Calculated properties

| Crystal | Symmetry | System | Theory | Remark | Result |
|---|---|---|---|---|---|
| alpha-Al<sub>2</sub>O<sub>3</sub> | R-3c | Ru<sub>Al</sub> defect, charge state -1, free-carrier scattering neglected, defect concentration 1 × 10²⁰ cm⁻³ | HSE06 (partly with r2SCAN force constants) + T-matrix and Boltzmann transport | the same calculation in r2SCAN missed its lab check on dopants that give free carriers; the defect's scattering is probably a little low | mean phonon-defect scattering rate τ⁻¹ at a frequency of 2 THz 1.1 ns⁻¹; mean phonon-defect scattering rate τ⁻¹ at a frequency of 3 THz 6.6 ns⁻¹; mean phonon-defect scattering rate τ⁻¹ at a frequency of 4 THz 29 ns⁻¹; mean phonon-defect scattering rate τ⁻¹ at a frequency of 6 THz 190 ns⁻¹; mean phonon-defect scattering rate τ⁻¹ at a frequency of 8 THz 140 ns⁻¹; mean phonon-defect scattering rate τ⁻¹ at a frequency of 12 THz 130 ns⁻¹ |
| ZnInGaO<sub>4</sub> | R3m | W<sub>Ga</sub> defect, ordered host, 1×10²⁰ defects per cm³ in charge state +3, excluding free-carrier scattering | r2SCAN + T-matrix and Boltzmann transport | this method missed its lab check on dopants that give free carriers; the defect's scattering is probably a little low; the real, disordered material conducts heat much less well | mean phonon-defect scattering rate τ⁻¹ at a frequency of 0.5 THz 0.043 ns⁻¹; mean phonon-defect scattering rate τ⁻¹ at a frequency of 1 THz 0.78 ns⁻¹; mean phonon-defect scattering rate τ⁻¹ at a frequency of 1.5 THz 5.4 ns⁻¹; mean phonon-defect scattering rate τ⁻¹ at a frequency of 2 THz 36 ns⁻¹; mean phonon-defect scattering rate τ⁻¹ at a frequency of 3 THz 80 ns⁻¹; mean phonon-defect scattering rate τ⁻¹ at a frequency of 4 THz 84 ns⁻¹ |
| beta-Ga<sub>2</sub>O<sub>3</sub> | C2/m | V_Ga, q = -3 defects on Ga(oct) sites at 1E20/cm³, excl. free-carrier scattering | HSE06 (partly with r2SCAN force constants) + T-matrix and Boltzmann transport | the same calculation in r2SCAN missed its lab check on dopants that give free carriers; the defect's scattering is probably a little low; the longest shear waves are probably too slow; a lower structure may have been missed; this charge state may not be the stable one | mean phonon-defect scattering rate τ⁻¹ at a frequency of 1 THz 1.2 ns⁻¹ |
| 3C-SiC | F-43m | Cd on C's site, charge +1, 3 unpaired electrons, no free-carrier scattering, 1e20 defects/cm³ | r2SCAN + T-matrix and Boltzmann transport | this method missed its lab check on dopants that give free carriers; the defect's scattering is probably a little low; leaves out scattering by the defect's spin or reorientation | mean phonon-defect scattering rate τ⁻¹ at a frequency of 2 THz 4.7 ns⁻¹; mean phonon-defect scattering rate τ⁻¹ at a frequency of 3 THz 570 ns⁻¹; mean phonon-defect scattering rate τ⁻¹ at a frequency of 4 THz 26 ns⁻¹; mean phonon-defect scattering rate τ⁻¹ at a frequency of 6 THz 42 ns⁻¹; mean phonon-defect scattering rate τ⁻¹ at a frequency of 8 THz 140 ns⁻¹; mean phonon-defect scattering rate τ⁻¹ at a frequency of 12 THz 140 ns⁻¹ |
| zinc-blende GaAs | F-43m | Sn on Ga's site, charge +1, no free-carrier scattering, 1e20 defects/cm³ | HSE06 (partly with r2SCAN force constants) + T-matrix and Boltzmann transport | the same calculation in r2SCAN missed its lab check on dopants that give free carriers; the defect's scattering is probably a little low | mean phonon-defect scattering rate τ⁻¹ at a frequency of 0.5 THz 0.0067 ns⁻¹; mean phonon-defect scattering rate τ⁻¹ at a frequency of 1 THz 0.15 ns⁻¹; mean phonon-defect scattering rate τ⁻¹ at a frequency of 1.5 THz 1.6 ns⁻¹; mean phonon-defect scattering rate τ⁻¹ at a frequency of 2 THz 20 ns⁻¹; mean phonon-defect scattering rate τ⁻¹ at a frequency of 3 THz 14 ns⁻¹; mean phonon-defect scattering rate τ⁻¹ at a frequency of 4 THz 2.9 ns⁻¹ |
| zinc blende AlSb | - | N<sub>Sb</sub> defect, neutral charge state, defect density 1×10²⁰ cm⁻³ | r2SCAN + T-matrix and Boltzmann transport | this method missed its lab check | mean phonon-defect scattering rate τ⁻¹ at a frequency of 0.5 THz 0.063 ns⁻¹; mean phonon-defect scattering rate τ⁻¹ at a frequency of 1 THz 1.3 ns⁻¹; mean phonon-defect scattering rate τ⁻¹ at a frequency of 1.5 THz 12 ns⁻¹; mean phonon-defect scattering rate τ⁻¹ at a frequency of 2 THz 50 ns⁻¹; mean phonon-defect scattering rate τ⁻¹ at a frequency of 3 THz 140 ns⁻¹ |
| 2H-AlN | - | O<sub>N</sub> defect, charge state +1, free-carrier scattering neglected, defect concentration 1 × 10²⁰ cm⁻³ | r2SCAN + T-matrix and Boltzmann transport | this method missed its lab check on dopants that give free carriers; the defect's scattering is probably a little low | mean phonon-defect scattering rate τ⁻¹ at a frequency of 2 THz 0.025 ns⁻¹; mean phonon-defect scattering rate τ⁻¹ at a frequency of 3 THz 0.15 ns⁻¹; mean phonon-defect scattering rate τ⁻¹ at a frequency of 4 THz 0.51 ns⁻¹; mean phonon-defect scattering rate τ⁻¹ at a frequency of 6 THz 3.3 ns⁻¹; mean phonon-defect scattering rate τ⁻¹ at a frequency of 8 THz 26 ns⁻¹; mean phonon-defect scattering rate τ⁻¹ at a frequency of 12 THz 27 ns⁻¹ |
| zinc-blende AlAs | F-43m | Mo on Al's site, charge +1, 2 unpaired electrons, no free-carrier scattering, 1e20 defects/cm³ | r2SCAN + T-matrix and Boltzmann transport | this method missed its lab check on dopants that give free carriers; the defect's scattering is probably a little low; leaves out scattering by the defect's spin or reorientation | mean phonon-defect scattering rate τ⁻¹ at a frequency of 0.5 THz 0.023 ns⁻¹; mean phonon-defect scattering rate τ⁻¹ at a frequency of 1 THz 0.44 ns⁻¹; mean phonon-defect scattering rate τ⁻¹ at a frequency of 1.5 THz 3.4 ns⁻¹; mean phonon-defect scattering rate τ⁻¹ at a frequency of 2 THz 34 ns⁻¹; mean phonon-defect scattering rate τ⁻¹ at a frequency of 3 THz 59 ns⁻¹; mean phonon-defect scattering rate τ⁻¹ at a frequency of 4 THz 49 ns⁻¹ |
| C | Fd-3m | W on C's site, neutral, 2 unpaired electrons, 1e20 defects/cm³ | PBEsol (partly with r2SCAN force constants) + T-matrix and Boltzmann transport | the same calculation in r2SCAN missed its lab check; leaves out scattering by the defect's spin or reorientation; from a small supercell, whose images affect the defect strongly | mean phonon-defect scattering rate τ⁻¹ at a frequency of 4 THz 1700 ns⁻¹; mean phonon-defect scattering rate τ⁻¹ at a frequency of 6 THz 46 ns⁻¹; mean phonon-defect scattering rate τ⁻¹ at a frequency of 8 THz 36 ns⁻¹; mean phonon-defect scattering rate τ⁻¹ at a frequency of 12 THz 75 ns⁻¹; mean phonon-defect scattering rate τ⁻¹ at a frequency of 16 THz 180 ns⁻¹; mean phonon-defect scattering rate τ⁻¹ at a frequency of 24 THz 120 ns⁻¹ |
| wurtzite GaN | P63mc | vacancy on Ga's site, charge -3, no free-carrier scattering, 1e20 defects/cm³ | HSE06 (partly with r2SCAN force constants) + T-matrix and Boltzmann transport | the same calculation in r2SCAN missed its lab check on dopants that give free carriers; the defect's scattering is probably a little low; a lower structure may have been missed; this charge state may not be the stable one | mean phonon-defect scattering rate τ⁻¹ at a frequency of 1 THz 0.27 ns⁻¹; mean phonon-defect scattering rate τ⁻¹ at a frequency of 1.5 THz 1.4 ns⁻¹; mean phonon-defect scattering rate τ⁻¹ at a frequency of 2 THz 4.6 ns⁻¹; mean phonon-defect scattering rate τ⁻¹ at a frequency of 3 THz 27 ns⁻¹; mean phonon-defect scattering rate τ⁻¹ at a frequency of 4 THz 120 ns⁻¹; mean phonon-defect scattering rate τ⁻¹ at a frequency of 6 THz 99 ns⁻¹ |
| cassiterite (SnO<sub>2</sub>) | - | Zr<sub>Sn</sub> defect, neutral charge state, defect density 1×10²⁰ cm⁻³ | HSE06 (partly with r2SCAN force constants) + T-matrix and Boltzmann transport | the same calculation in r2SCAN missed its lab check | mean phonon-defect scattering rate τ⁻¹ at a frequency of 1.5 THz 0.18 ns⁻¹; mean phonon-defect scattering rate τ⁻¹ at a frequency of 2 THz 0.63 ns⁻¹; mean phonon-defect scattering rate τ⁻¹ at a frequency of 3 THz 36 ns⁻¹; mean phonon-defect scattering rate τ⁻¹ at a frequency of 4 THz 17 ns⁻¹; mean phonon-defect scattering rate τ⁻¹ at a frequency of 6 THz 13 ns⁻¹; mean phonon-defect scattering rate τ⁻¹ at a frequency of 8 THz 20 ns⁻¹ |
| cubic BAs | - | Zr<sub>B</sub> defect, 1E20 defects/cm3 of charge +1, Zr relaxes away from the ideal site, phonon scattering by carriers not included | HSE06 (partly with r2SCAN force constants) + T-matrix and Boltzmann transport | the same calculation in r2SCAN missed its lab check on dopants that give free carriers; from a small supercell, whose images affect the defect strongly | mean phonon-defect scattering rate τ⁻¹ at a frequency of 1.5 THz 1.1 ns⁻¹; mean phonon-defect scattering rate τ⁻¹ at a frequency of 2 THz 4.3 ns⁻¹; mean phonon-defect scattering rate τ⁻¹ at a frequency of 3 THz 100 ns⁻¹; mean phonon-defect scattering rate τ⁻¹ at a frequency of 4 THz 160 ns⁻¹; mean phonon-defect scattering rate τ⁻¹ at a frequency of 6 THz 98 ns⁻¹; mean phonon-defect scattering rate τ⁻¹ at a frequency of 8 THz 99 ns⁻¹ |
| cubic AlP | - | Zr<sub>Al</sub> defect, charge state +1, free-carrier scattering neglected, defect concentration 1 × 10²⁰ cm⁻³ | HSE06 (partly with r2SCAN force constants) + T-matrix and Boltzmann transport | the same calculation in r2SCAN missed its lab check on dopants that give free carriers; the defect's scattering is probably a little low; from a small supercell, whose images affect the defect strongly | mean phonon-defect scattering rate τ⁻¹ at a frequency of 1 THz 0.53 ns⁻¹; mean phonon-defect scattering rate τ⁻¹ at a frequency of 1.5 THz 4.2 ns⁻¹; mean phonon-defect scattering rate τ⁻¹ at a frequency of 2 THz 38 ns⁻¹; mean phonon-defect scattering rate τ⁻¹ at a frequency of 3 THz 150 ns⁻¹; mean phonon-defect scattering rate τ⁻¹ at a frequency of 4 THz 100 ns⁻¹; mean phonon-defect scattering rate τ⁻¹ at a frequency of 6 THz 76 ns⁻¹ |
| zinc-blende GaP | F-43m | N on P's site, neutral, 1e20 defects/cm³ | PBEsol (partly with r2SCAN force constants) + T-matrix and Boltzmann transport | the same calculation in r2SCAN missed its lab check | mean phonon-defect scattering rate τ⁻¹ at a frequency of 0.5 THz 0.0021 ns⁻¹; mean phonon-defect scattering rate τ⁻¹ at a frequency of 1 THz 0.046 ns⁻¹; mean phonon-defect scattering rate τ⁻¹ at a frequency of 1.5 THz 0.41 ns⁻¹; mean phonon-defect scattering rate τ⁻¹ at a frequency of 2 THz 2.7 ns⁻¹; mean phonon-defect scattering rate τ⁻¹ at a frequency of 3 THz 49 ns⁻¹ |
| diamond cubic Si | Fd-3m | Y<sub>Si</sub> defect, 1E20 defects/cm3 of charge -1, Y relaxes away from the ideal site, phonon scattering by carriers not included | PBEsol (partly with r2SCAN force constants) + T-matrix and Boltzmann transport | the same calculation in r2SCAN missed its lab check on dopants that give free carriers; from a small supercell, whose images affect the defect strongly; rough, as it relaxed to another structure than r2SCAN's; that move may be an artifact of one k-point; rough, as its distortion may be an artifact of one k-point | mean phonon-defect scattering rate τ⁻¹ at a frequency of 1 THz 1.6 ns⁻¹; mean phonon-defect scattering rate τ⁻¹ at a frequency of 1.5 THz 280 ns⁻¹; mean phonon-defect scattering rate τ⁻¹ at a frequency of 2 THz 57 ns⁻¹; mean phonon-defect scattering rate τ⁻¹ at a frequency of 3 THz 250 ns⁻¹; mean phonon-defect scattering rate τ⁻¹ at a frequency of 4 THz 180 ns⁻¹; mean phonon-defect scattering rate τ⁻¹ at a frequency of 6 THz 180 ns⁻¹ |
| c-BN | - | Sb<sub>B</sub> defect, neutral charge state, defect density 1×10²⁰ cm⁻³ | HSE06 (partly with r2SCAN force constants) + T-matrix and Boltzmann transport | the same calculation in r2SCAN missed its lab check; from a small supercell, whose images affect the defect strongly | mean phonon-defect scattering rate τ⁻¹ at a frequency of 3 THz 3.8 ns⁻¹; mean phonon-defect scattering rate τ⁻¹ at a frequency of 4 THz 24 ns⁻¹; mean phonon-defect scattering rate τ⁻¹ at a frequency of 6 THz 830 ns⁻¹; mean phonon-defect scattering rate τ⁻¹ at a frequency of 8 THz 170 ns⁻¹; mean phonon-defect scattering rate τ⁻¹ at a frequency of 12 THz 240 ns⁻¹; mean phonon-defect scattering rate τ⁻¹ at a frequency of 16 THz 180 ns⁻¹ |
| zinc blende InP | - | Ti<sub>In</sub> defect, charge state +1, free-carrier scattering neglected, defect concentration 1 × 10²⁰ cm⁻³ | PBEsol (partly with r2SCAN force constants) + T-matrix and Boltzmann transport | the same calculation in r2SCAN missed its lab check on dopants that give free carriers; the defect's scattering is probably a little low | mean phonon-defect scattering rate τ⁻¹ at a frequency of 0.5 THz 0.10 ns⁻¹; mean phonon-defect scattering rate τ⁻¹ at a frequency of 1 THz 2.9 ns⁻¹; mean phonon-defect scattering rate τ⁻¹ at a frequency of 1.5 THz 27 ns⁻¹; mean phonon-defect scattering rate τ⁻¹ at a frequency of 2 THz 54 ns⁻¹; mean phonon-defect scattering rate τ⁻¹ at a frequency of 3 THz 78 ns⁻¹ |
| wurtzite ZnO | P6<sub>3</sub>mc | Bi<sub>Zn</sub> defect, charge state +1, free-carrier scattering neglected, defect concentration 1 × 10²⁰ cm⁻³ | HSE06 (partly with r2SCAN force constants) + T-matrix and Boltzmann transport | the same calculation in r2SCAN missed its lab check on dopants that give free carriers; the defect's scattering is probably a little low; the longest shear waves are probably too slow | mean phonon-defect scattering rate τ⁻¹ at a frequency of 0.5 THz 0.58 ns⁻¹; mean phonon-defect scattering rate τ⁻¹ at a frequency of 1 THz 23 ns⁻¹ |
| MgO | Fm-3m | Br<sub>O</sub> defect, charge state +1, free-carrier scattering neglected, defect concentration 1 × 10²⁰ cm⁻³ | PBEsol (partly with r2SCAN force constants) + T-matrix and Boltzmann transport | the same calculation in r2SCAN missed its lab check on dopants that give free carriers; the defect's scattering is probably a little low | mean phonon-defect scattering rate τ⁻¹ at a frequency of 2 THz 0.79 ns⁻¹; mean phonon-defect scattering rate τ⁻¹ at a frequency of 3 THz 4.8 ns⁻¹; mean phonon-defect scattering rate τ⁻¹ at a frequency of 4 THz 30 ns⁻¹; mean phonon-defect scattering rate τ⁻¹ at a frequency of 6 THz 100 ns⁻¹; mean phonon-defect scattering rate τ⁻¹ at a frequency of 8 THz 170 ns⁻¹; mean phonon-defect scattering rate τ⁻¹ at a frequency of 12 THz 240 ns⁻¹ |
| zinc blende BP | F-43m | Al<sub>i</sub> defect, charge state +3, free-carrier scattering neglected, defect concentration 1 × 10²⁰ cm⁻³ | PBEsol (partly with r2SCAN force constants) + T-matrix and Boltzmann transport | the same calculation in r2SCAN missed its lab check on dopants that give free carriers; from a small supercell, whose images affect the defect strongly | mean phonon-defect scattering rate τ⁻¹ at a frequency of 1.5 THz 0.049 ns⁻¹; mean phonon-defect scattering rate τ⁻¹ at a frequency of 2 THz 0.16 ns⁻¹; mean phonon-defect scattering rate τ⁻¹ at a frequency of 3 THz 0.98 ns⁻¹; mean phonon-defect scattering rate τ⁻¹ at a frequency of 4 THz 4.1 ns⁻¹; mean phonon-defect scattering rate τ⁻¹ at a frequency of 6 THz 50 ns⁻¹; mean phonon-defect scattering rate τ⁻¹ at a frequency of 8 THz 110 ns⁻¹ |
| diamond-cubic Ge | - | In<sub>Ge</sub> defect, charge state -1, free-carrier scattering neglected, defect concentration 1 × 10²⁰ cm⁻³ | HSE06 (partly with r2SCAN force constants) + T-matrix and Boltzmann transport | the same calculation in r2SCAN missed its lab check on dopants that give free carriers | mean phonon-defect scattering rate τ⁻¹ at a frequency of 0.5 THz 0.015 ns⁻¹; mean phonon-defect scattering rate τ⁻¹ at a frequency of 1 THz 0.32 ns⁻¹; mean phonon-defect scattering rate τ⁻¹ at a frequency of 1.5 THz 4.7 ns⁻¹; mean phonon-defect scattering rate τ⁻¹ at a frequency of 2 THz 90 ns⁻¹; mean phonon-defect scattering rate τ⁻¹ at a frequency of 3 THz 40 ns⁻¹; mean phonon-defect scattering rate τ⁻¹ at a frequency of 4 THz 9.6 ns⁻¹ |
| bixbyite In<sub>2</sub>O<sub>3</sub> | Ia-3 | Cl<sub>O</sub> defect, charge state +1, free-carrier scattering neglected, defect concentration 1 × 10²⁰ cm⁻³ | r2SCAN + T-matrix and Boltzmann transport | this method missed its lab check on dopants that give free carriers; the defect's scattering is probably a little low | mean phonon-defect scattering rate τ⁻¹ at a frequency of 0.5 THz 0.019 ns⁻¹; mean phonon-defect scattering rate τ⁻¹ at a frequency of 1 THz 0.32 ns⁻¹; mean phonon-defect scattering rate τ⁻¹ at a frequency of 1.5 THz 2.3 ns⁻¹; mean phonon-defect scattering rate τ⁻¹ at a frequency of 2 THz 16 ns⁻¹; mean phonon-defect scattering rate τ⁻¹ at a frequency of 3 THz 49 ns⁻¹; mean phonon-defect scattering rate τ⁻¹ at a frequency of 4 THz 45 ns⁻¹ |
| β-Si<sub>3</sub>N<sub>4</sub> | - | Ge<sub>Si</sub> defect, defect charge -2, off-center Ge resembling an interstitial next to a vacancy, scattering by free carriers excluded, 1e20 defects per cm³ | HSE06 (partly with r2SCAN force constants) + T-matrix and Boltzmann transport | the same calculation in r2SCAN missed its lab check on dopants that give free carriers; the defect's scattering is probably a little low; this method makes the pure crystal's conductivity far too high | mean phonon-defect scattering rate τ⁻¹ at a frequency of 2 THz 1.2 ns⁻¹; mean phonon-defect scattering rate τ⁻¹ at a frequency of 3 THz 13 ns⁻¹; mean phonon-defect scattering rate τ⁻¹ at a frequency of 4 THz 170 ns⁻¹; mean phonon-defect scattering rate τ⁻¹ at a frequency of 6 THz 140 ns⁻¹; mean phonon-defect scattering rate τ⁻¹ at a frequency of 8 THz 180 ns⁻¹; mean phonon-defect scattering rate τ⁻¹ at a frequency of 12 THz 150 ns⁻¹ |